Formula  Symmetry  Case  Functional  Result
Ni2ZnAl  Fm-3m  -  GGA-PBE  bulk elastic modulus 154 GPa
Be2 Mn1 Rb2 S4  C2/c  -  r²SCAN  density 3.19 g/cc; E_hull (compound itself excluded from the hull) 15 meV atom⁻¹; E_coh 3.97 eV/atom
Ba2 O8 Si2 Zr1  P4bm  -  G0W0 with the Bethe-Salpeter equation (from r2SCAN)  calculated optical gap E_opt from G_0W_0 plus the Bethe-Salpeter equation 6.11 eV; lowest direct exciton energy (G0W0+BSE) 6.14 eV; calculated E_b of the optical-gap exciton 0.98 eV
Cu2 Mg1 O4  C2/m  -  r2SCAN+rVV10  cell volume per atom 10 Å3/atom
F1 Fe1 O3 Sb1  Amm2  -  r2SCAN+U  density 5.69 g/cc
Ga1 O4 Sb1  I4_1md  -  r²SCAN  total magnetic moment per atom 0.0 μB per atom
Ge3 Mn2 Ni3  P6_3/mcm  without spin polarization  r²SCAN  formation enthalpy 0.0 eV/atom
Cu3 Li1 Se4 Zr1  P-43m  -  GGA-PBE  density 5.00 g/cc; E_hull (compound itself excluded from the hull) 4 meV atom⁻¹; E_coh 3.94 eV/atom
AgMnTe2  I-42d  -  r²SCAN  density 5.63 g/cc; E_hull (compound itself excluded from the hull) 61 meV atom⁻¹; E_coh 2.93 eV/atom; DOS at the Fermi level 0.43 per eV per atom
LiYSn  P63mc  -  optB86b-vdW  formation enthalpy -0.7 eV/atom
Ta4CoSi  I422  (101) surface, no spin  r²SCAN  surface energy 3.0 J/m²
TlCrS2  R-3m  -  GGA-PBE  formation enthalpy -0.6 eV/atom
Ac2 Mn1 Ni1 O6  Fm-3m  transition: Curie  r2SCAN+U fit to orders, mean field  Curie temperature T_C in the mean-field approximation (energy-mapping method) 531 K
Au3 Tm1  P6_3/mmc  -  GGA-PBE  shear modulus μ 24.2 GPa; E-modulus 68 GPa
Cd1 O10 P2 V2  P2_1/c  -  r2SCAN+U  formation enthalpy -2.4 eV/atom
Co1 Mn1 N4 Si2  P222_1  -  r²SCAN  min(E_non-FM) − E_FM -295 meV per magnetic atom